Crystal, Space group, Method, Wavelength of the reflectance dip [nm], dip reflectivity R_dip [%]
Ta2PtAl, #99, r²SCAN, 700, 56
Sc4Rh2Pd, #166, r²SCAN, 410, 35
TiNb2Pd, #216, r²SCAN, 700, 67
Mg6PtSn2, #71, r²SCAN, 570, 37
Ni2MnGa, #139, r²SCAN, 610, 45
BiZr4Te3, #59, r²SCAN+rVV10, 410, 39
Hf2NiPd3, #99, r²SCAN, 500, 37
Sn2PSe, #166, r²SCAN, 410, 64
La2PtP2, #194, r²SCAN, 390, 32
BaNb3S6, #193, r²SCAN, 420, 34
Ba3Zn2Ge4, #12, r²SCAN, 420, 40
BaAu, #62, r²SCAN, 450, 25
LaPt, #63, r²SCAN, 730, 37
Ni2SnAs, #59, r²SCAN, 440, 43
Y3Ni2AuIn3, #189, r²SCAN, 400, 44
Y6Mg5Sn, #65, r²SCAN, 490, 51
Zr6ZnGa5, #71, r²SCAN, 460, 46
Ca4Ni3Cu, Pmm2, r²SCAN, 600, 49
Co8Au, #139, r²SCAN, 400, 57
ZrTaSi2As2, #99, r²SCAN, 660, 42
Ni2Cu3Zn3, P-62m, r²SCAN, 580, 51
KHg, #2, r²SCAN, 460, 9
La2ScIr4Si3, #115, r²SCAN, 640, 40
Pa3PuO8, #221, r²SCAN+U, 510, 10
CaLa2ZrAs4, #10, r²SCAN+rVV10, 500, 34
Ca2Mg3Au2Al, Cm, r²SCAN, 590, 60
SrRh2Cu, #160, r²SCAN, 700, 46
Y2Ir2In, Immm, r²SCAN, 520, 40
Zr3IrGa5, #189, r²SCAN, 420, 49
Pd3VS4, #215, r²SCAN, 490, 26
CaCu3Ga4, #123, r²SCAN, 620, 69
Ca2LaRh2, #71, r²SCAN, 630, 48